1. phosphorus impurity at the CSL Σ9 (114)[1-10] symmetric tilt boundary in fcc iridium, most stable interstitial site, one solute atom per 1.25 nm²: DFT (r2SCAN) (remark: this method missed its lab check) dopant or impurity segregation energy, bulk Ir substitutional site as zero (negative if trapped) -1.95 eV